| Compound | Symmetry | Functional | Result |
|---|---|---|---|
| CuZrTiO5 | P212121 | r2SCAN+U | per-atom electron population of the occupied Cu(3d) states 9.2; centre of gravity of the occupied Cu 3d states with respect to the top of the valence band -3.22 eV; per-atom electron population of the occupied Zr(4d) states 1.7; centre of gravity of the occupied Zr 4d states with respect to the top of the valence band -3.79 eV; per-atom electron population of the occupied Ti(3d) states 1.9; centre of gravity of the occupied Ti 3d states with respect to the top of the valence band -3.85 eV |
| CaPt4Ga2Al | R-3m | r2SCAN | per-atom electron population of the occupied Pt(5d) states 9.1; Pt 5d-band center vs. EF (occupied states) -3.65 eV; per-atom electron population of the occupied Ga(4s) states 1.2; Ga 4s-band center vs. EF (occupied states) -7.11 eV; per-atom electron population of the occupied Ga(4p) states 2.3; Ga 4p-band center vs. EF (occupied states) -3.69 eV |
| C28H32N2O4S4 | P-1, #2 | r2SCAN+rVV10 | per-atom electron population of the occupied C(2p) states 2.9; centre of gravity of the occupied C 2p states with respect to the top of the valence band -4.84 eV; per-atom electron population of the occupied H(1s) states 0.7; centre of gravity of the occupied H 1s states with respect to the top of the valence band -5.32 eV; per-atom electron population of the occupied O(2p) states 4.8; centre of gravity of the occupied O 2p states with respect to the top of the valence band -3.69 eV |
| C6H10Br2Cl2CuN8 | P21/c, #14 | r2SCAN+rVV10 | per-atom electron population of the occupied Cu(3d) states 9.4; centre of gravity of the occupied Cu 3d states with respect to the top of the valence band -2.58 eV; per-atom electron population of the occupied C(2p) states 2.6; centre of gravity of the occupied C 2p states with respect to the top of the valence band -6.33 eV; per-atom electron population of the occupied N(2p) states 2.7; centre of gravity of the occupied N 2p states with respect to the top of the valence band -5.19 eV |
| Nb4GeB2P | P-6m2, #187 | r2SCAN | per-atom electron population of the occupied B(2p) states 2.4; B 2p-band center vs. EF (occupied states) -2.99 eV; per-atom electron population of the occupied P(3p) states 3.5; P 3p-band center vs. EF (occupied states) -3.90 eV |
| CoAsTe | Pbca, #61 | r2SCAN | per-atom electron population of the occupied Co(3d) states 7.9; centre of gravity of the occupied Co 3d states with respect to the top of the valence band -1.88 eV; per-atom electron population of the occupied As(4s) states 1.7; centre of gravity of the occupied As 4s states with respect to the top of the valence band -11.12 eV; per-atom electron population of the occupied As(4p) states 3.5; centre of gravity of the occupied As 4p states with respect to the top of the valence band -3.60 eV |
| Li2CaUF8 | I-4, #82 | r2SCAN+U | per-atom electron population of the occupied U(6d) states 1.2; centre of gravity of the occupied U 6d states with respect to the top of the valence band -5.68 eV; per-atom electron population of the occupied U(5f) states 2.5; centre of gravity of the occupied U 5f states with respect to the top of the valence band -1.11 eV; per-atom electron population of the occupied F(2p) states 5.6; centre of gravity of the occupied F 2p states with respect to the top of the valence band -4.58 eV |
| NiC8H12S4 | P-1, #2 | r2SCAN+rVV10 | per-atom electron population of the occupied Ni(3d) states 8.6; centre of gravity of the occupied Ni 3d states with respect to the top of the valence band -2.15 eV; per-atom electron population of the occupied C(2p) states 3.2; per-atom electron population of the occupied H(1s) states 0.6; centre of gravity of the occupied H 1s states with respect to the top of the valence band -5.72 eV; per-atom electron population of the occupied S(3p) states 4.2 |
| Mg6Ni2Ga | Immm | r2SCAN | per-atom electron population of the occupied Ni(3d) states 9.1; Ni 3d-band center vs. EF (occupied states) -1.74 eV; per-atom electron population of the occupied Ga(4s) states 1.7; Ga 4s-band center vs. EF (occupied states) -6.52 eV; per-atom electron population of the occupied Ga(4p) states 3.6; Ga 4p-band center vs. EF (occupied states) -2.70 eV |
| Cs2VBr4F2 | C2/m, #12 | r2SCAN+U+rVV10 | per-atom electron population of the occupied Cs(5p) states 6.0; centre of gravity of the occupied Cs 5p states with respect to the top of the valence band -6.67 eV; per-atom electron population of the occupied V(3d) states 3.0; centre of gravity of the occupied V 3d states with respect to the top of the valence band -2.91 eV; per-atom electron population of the occupied Br(4p) states 5.5; centre of gravity of the occupied Br 4p states with respect to the top of the valence band -1.23 eV |
| La2Pd4Pt2P | I4/mmm | r2SCAN | per-atom electron population of the occupied La(5d) states 2.0; La 5d-band center vs. EF (occupied states) -3.71 eV; per-atom electron population of the occupied La(4f) states 0.2; La 4f-band center vs. EF (occupied states) -3.05 eV; per-atom electron population of the occupied Pd(4d) states 9.3; Pd 4d-band center vs. EF (occupied states) -3.52 eV |
| InVO4 | C2/m | r2SCAN | per-atom electron population of the occupied In(5s) states 0.5; centre of gravity of the occupied In 5s states with respect to the top of the valence band -5.37 eV; per-atom electron population of the occupied In(5p) states 0.6; centre of gravity of the occupied In 5p states with respect to the top of the valence band -3.69 eV; per-atom electron population of the occupied V(3d) states 2.9; centre of gravity of the occupied V 3d states with respect to the top of the valence band -3.58 eV |
| CsLuAgTe3 | Cmcm | r2SCAN+rVV10 | per-atom electron population of the occupied Cs(5p) states 6.0; Cs 5p-band center vs. EF (occupied states) -8.34 eV; per-atom electron population of the occupied Ag(4d) states 9.8; Ag 4d-band center vs. EF (occupied states) -4.05 eV; per-atom electron population of the occupied Lu(5d) states 2.1; per-atom electron population of the occupied Lu(4f) states 14 |
| C8H8Cl2N2 | P21/c, #14 | r2SCAN+rVV10 | per-atom electron population of the occupied Cl(3p) states 5.4; centre of gravity of the occupied Cl 3p states with respect to the top of the valence band -1.24 eV |
| MgHf4GaC2 | P-6m2, #187 | r2SCAN | per-atom electron population of the occupied C(2p) states 3.3; C 2p-band center vs. EF (occupied states) -3.51 eV |
| Ca4MgSn3 | I4/mcm | r2SCAN | per-atom electron population of the occupied Sn(5s) states 1.7; Sn 5s-band center vs. EF (occupied states) -6.71 eV; per-atom electron population of the occupied Sn(5p) states 4.2; Sn 5p-band center vs. EF (occupied states) -1.29 eV |
| BaRhZnIn | R3m, #160 | r2SCAN | per-atom electron population of the occupied In(5s) states 1.5; In 5s-band center vs. EF (occupied states) -5.50 eV; per-atom electron population of the occupied In(5p) states 2.6; In 5p-band center vs. EF (occupied states) -2.33 eV |
| Rh2CuSi | Fm-3m, #225 | r2SCAN | per-atom electron population of the occupied Rh(4d) states 8.5; Rh 4d-band center vs. EF (occupied states) -3.00 eV; per-atom electron population of the occupied Cu(3d) states 9.7; Cu 3d-band center vs. EF (occupied states) -2.61 eV; per-atom electron population of the occupied Si(3p) states 2.7; Si 3p-band center vs. EF (occupied states) -4.85 eV |
| SrMg2Pd | Cmcm, #63 | r2SCAN | per-atom electron population of the occupied Pd(4d) states 9.7; Pd 4d-band center vs. EF (occupied states) -3.10 eV |
| TiFeNiIr | Pmmm | r2SCAN | per-atom electron population of the occupied Ti(3d) states 2.9; Ti 3d-band center vs. EF (occupied states) -2.60 eV; per-atom electron population of the occupied Fe(3d) states 6.6; Fe 3d-band center vs. EF (occupied states) -2.84 eV; per-atom electron population of the occupied Ni(3d) states 8.8; Ni 3d-band center vs. EF (occupied states) -2.04 eV |
| MnGaTeO6 | C2/c, #15 | r2SCAN+U | per-atom electron population of the occupied Te(5s) states 0.7; centre of gravity of the occupied Te 5s states with respect to the top of the valence band -9.98 eV; per-atom electron population of the occupied Te(5p) states 1.2; centre of gravity of the occupied Te 5p states with respect to the top of the valence band -5.88 eV; per-atom electron population of the occupied O(2p) states 5.0; centre of gravity of the occupied O 2p states with respect to the top of the valence band -3.13 eV |
| Ac3PN5 | I4/mcm, #140 | r2SCAN | per-atom electron population of the occupied Ac(6d) states 1.3; Ac 6d-band center vs. EF (occupied states) -2.57 eV; per-atom electron population of the occupied Ac(5f) states 0.4; Ac 5f-band center vs. EF (occupied states) -2.09 eV; per-atom electron population of the occupied P(3p) states 1.1; P 3p-band center vs. EF (occupied states) -4.73 eV |
| Li2CrSnF6 | P1, #1 | r2SCAN+U | per-atom electron population of the occupied F(2p) states 5.7; centre of gravity of the occupied F 2p states with respect to the top of the valence band -5.31 eV |
| Sr2Au4Ga3Bi | P-4m2, #115 | r2SCAN | per-atom electron population of the occupied Au(5d) states 9.6; Au 5d-band center vs. EF (occupied states) -4.94 eV; per-atom electron population of the occupied Ga(4s) states 1.5; Ga 4s-band center vs. EF (occupied states) -6.26 eV; per-atom electron population of the occupied Ga(4p) states 2.5; Ga 4p-band center vs. EF (occupied states) -2.99 eV |
| C8H4K2O4 | P21/c, #14 | r2SCAN+rVV10 | per-atom electron population of the occupied K(3p) states 6.0; centre of gravity of the occupied K 3p states with respect to the top of the valence band -11.16 eV; per-atom electron population of the occupied H(1s) states 0.7; centre of gravity of the occupied H 1s states with respect to the top of the valence band -5.31 eV; per-atom electron population of the occupied C(2p) states 2.6; centre of gravity of the occupied C 2p states with respect to the top of the valence band -4.35 eV |
| MgIn6Bi2 | C2/c, #15 | r2SCAN+rVV10 | per-atom electron population of the occupied In(5s) states 1.3; In 5s-band center vs. EF (occupied states) -4.69 eV; per-atom electron population of the occupied In(5p) states 1.8; In 5p-band center vs. EF (occupied states) -3.54 eV; per-atom electron population of the occupied Bi(6s) states 1.8; Bi 6s-band center vs. EF (occupied states) -10.76 eV |
| AgBiZnF6 | P-31c | r2SCAN | per-atom electron population of the occupied Zn(3d) states 10; centre of gravity of the occupied Zn 3d states with respect to the top of the valence band -4.41 eV; per-atom electron population of the occupied F(2p) states 5.7; centre of gravity of the occupied F 2p states with respect to the top of the valence band -4.02 eV |
| NbW3Te6Se2 | Pmm2, #25 | r2SCAN+rVV10 | per-atom electron population of the occupied Nb(4d) states 4.3; Nb 4d-band center vs. EF (occupied states) -2.24 eV; per-atom electron population of the occupied W(5d) states 5.1; W 5d-band center vs. EF (occupied states) -2.42 eV; per-atom electron population of the occupied Te(5s) states 1.8; Te 5s-band center vs. EF (occupied states) -11.17 eV |
| Na2Tl2IrO6 | C2/m, #12 | r2SCAN | per-atom electron population of the occupied O(2p) states 4.9; O 2p-band center vs. EF (occupied states) -3.68 eV |
| LiSmGe | P-62m, #189 | r2SCAN | per-atom electron population of the occupied Sm(5d) states 2.1; Sm 5d-band center vs. EF (occupied states) -1.83 eV; per-atom electron population of the occupied Ge(4s) states 1.4; Ge 4s-band center vs. EF (occupied states) -7.81 eV; per-atom electron population of the occupied Ge(4p) states 3.5; Ge 4p-band center vs. EF (occupied states) -1.53 eV |
| Rb4OF2 | Pbam, #55 | r2SCAN+rVV10 | per-atom electron population of the occupied Rb(4p) states 6.0; centre of gravity of the occupied Rb 4p states with respect to the top of the valence band -10.99 eV; per-atom electron population of the occupied O(2p) states 5.4; centre of gravity of the occupied O 2p states with respect to the top of the valence band -0.20 eV; per-atom electron population of the occupied F(2p) states 5.8; centre of gravity of the occupied F 2p states with respect to the top of the valence band -4.11 eV |
| Sr2Pd3CuSi2 | P3m1 | r2SCAN | per-atom electron population of the occupied Pd(4d) states 9.4; Pd 4d-band center vs. EF (occupied states) -3.52 eV; per-atom electron population of the occupied Cu(3d) states 9.8; Cu 3d-band center vs. EF (occupied states) -3.23 eV; per-atom electron population of the occupied Si(3p) states 3.3; Si 3p-band center vs. EF (occupied states) -3.15 eV |